Simulation summary

MS2 run on HgPbMg2Se4 (P3m1), periodic 2/2 multilayer finished: formation enthalpy = -0.8 eV per atom
PBEsol run on Sc2ZrAs2SeS (Pmmm), periodic 1/1 multilayer finished: formation enthalpy = -1.3 eV per atom
SCAN run on MnCoAs4 (P2/m) (remark: doubtful: it includes the strain energy of another functional's geometry) finished: formation enthalpy = -0.2 eV per atom
r2SCAN run on Li2BaSi (Pmmn) (remark: doubtful: it includes the strain energy of another functional's geometry) finished: formation enthalpy = -0.3 eV per atom
r2SCAN run on RbLiSe2 (P6_3/mmc) (remark: doubtful: it includes the strain energy of another functional's geometry) finished: formation enthalpy = -0.9 eV per atom
PBE run on WTiO4 (Cmmm) finished: formation enthalpy = -2.4 eV per atom
PBE run on SnPbSTe (Pm), 4 + 4 superlattice finished: formation enthalpy = -0.4 eV per atom
PBE run on TiTaSiGe (Pmm2) finished: formation enthalpy = -0.3 eV per atom
r2SCAN run on CsNaAu2 (P4/mmm) finished: formation enthalpy = -0.3 eV per atom
PBEsol run on Cs2Cd2Br3Cl3 (R-3m), periodic 1/1 multilayer finished: formation enthalpy = -1.4 eV per atom
PBEsol run on InSc2AlO6 (R3) finished: formation enthalpy = -2.9 eV per atom
r2SCAN run on ScCdInC2 (P-4m2) (remark: doubtful: it includes the strain energy of another functional's geometry) finished: formation enthalpy = 0.6 eV per atom